{"formula": "Ce5AgSn3", "sg": "P63/mcm, No. 193", "xc": "r2SCAN", "d(log moment)/d(log volume)": 0.11, "bulk modulus [GPa]": 50.2}
{"formula": "Er2Ni3Si5", "sg": "Ibam, No. 72", "xc": "r2SCAN", "ratio of absorption cross-section to particle volume for a small sphere suspended in water at wavelengths of 400 to 700 nm [μm²/μm³]": 13, "ratio of absorption cross-section to particle volume for a small sphere suspended in water at wavelengths of 700 to 1350 nm [μm²/μm³]": 5.8}
{"formula": "Ca3Pd2Al3", "sg": "Pnma", "xc": "r2SCAN", "density of states at the Fermi energy [per eV per atom]": 0.48}
{"formula": "NiPtTaO6", "sg": "P42nm, No. 102", "xc": "r2SCAN+U", "11 component of the elastic stiffness tensor in Voigt notation [GPa]": 246, "12 component of the elastic stiffness tensor in Voigt notation [GPa]": 187, "13 component of the elastic stiffness tensor in Voigt notation [GPa]": 152, "33 component of the elastic stiffness tensor in Voigt notation [GPa]": 394, "44 component of the elastic stiffness tensor in Voigt notation [GPa]": 75.3, "66 component of the elastic stiffness tensor in Voigt notation [GPa]": 179}